Simulation summary

Cu4Ge2TeSSe4 in No. 8
functional: PET-OMat-S (machine-learned potential)
V/N: 22.5 A^3/atom

Na2CrO4 in No. 148, +1% biaxial strain in the (0001) plane, other dimensions held
functional: DFT (PBEsol)
calculated lowest direct bandgap: 2.958 eV